Task: estimate the DFT (r2SCAN) result for V3Zn2N in P4132 (remark: only rough, in a semimetal).
Answer: median-to-maximum ratio of the plasma frequencies along the three principal axes 1